We ran r2SCAN on La$_{3}$YCu$_{2}$ [Pmc2$_{1}$] and found that its states at the Fermi level per eV per atom of its element (La 5d) is 0.90, its states at the Fermi level per eV per atom of its element (La 4f) is 0.11, its states at the Fermi level per eV per atom of its element (Y 4d) is 0.91 and its states at the Fermi level per eV per atom of its element (Cu 3d) is 0.090. When Gd$_{3}$Si$_{2}$O$_{6}$Cl$_{5}$ [C2/m] is calculated with r2SCAN, the shear modulus is 28.7 GPa, the Young's modulus is 73.1 GPa, the Poisson ratio is 0.28, the density is 4.16 g/cm³, the hydrostatic bulk modulus is 52.4 GPa and the universal anisotropy index is 1.4. When LiNbO3-type PbZnO$_{3}$ is calculated with r2SCAN, the gap slope with pressure is 8.6 meV/GPa, the calculated gap slope with log volume is -1.26 eV, the calculated least direct gap slope with log volume is -1.26 eV and the hydrostatic bulk modulus is 146 GPa. We ran r2SCAN+U shifted to the HSE06 gap on Rb$_{2}$KCoF$_{6}$ [C2/m] and found that its refractive index at 589 nm (nearly perpendicular to the bc plane) is 1.48, its refractive index at 589 nm (along b) is 1.49 and its refractive index at 589 nm (at 9° from c) is 1.50. When Pb$_{3}$O$_{2}$(TeO$_{3}$) [Cmc2$_{1}$] is calculated with r2SCAN+rVV10, the electron effective mass is 1.20 electron masses. We ran r2SCAN on Sc$_{6}$SiS$_{4}$ [Cmcm] and found that its mean Bader basin volume (Sc) is 12.2 Å³, its mean Bader basin volume (Si) is 33.7 Å³ and its mean Bader basin volume (S) is 24.6 Å³. When Li$_{2}$CuUSe$_{4}$ [P2/m] is calculated with r2SCAN, the sizes of spin moments (with spin-orbit coupling, Cu) is 0.18 μB and the sizes of spin moments (with spin-orbit coupling, U) is 1.54 μB. When KNaReCl$_{6}$ [P$\bar{3}$1c] is calculated with HSE06, the calculated least direct gap is 3.17 eV. When MnCoNiGe [F$\bar{4}$3m] is calculated with r2SCAN, the elastic constant (C11) is 244 GPa, the elastic constant (C12) is 142 GPa and the elastic constant (C44) is 119 GPa. When Ca$_{3}$Mg$_{2}$Zn [P4/mmm] is calculated with r2SCAN, the quadrupole coupling size (Zn) is 0.200 MHz and the highest NQR line (Zn) is 0.060 MHz. When La$_{2}$Ni$_{6}$GaSi [C2/m] is calculated with r2SCAN, the absorption of a small sphere in water (400 to 700 nm) is 20 μm²/μm³ and the absorption of a small sphere in water (700 to 1350 nm) is 4.2 μm²/μm³. We ran r2SCAN on Co$_{2}$IrPd [R$\bar{3}$m] and found that its nearest neighbours (Co–Ir) is 2.61 Å and its nearest neighbours (Co–Pd) is 2.64 Å.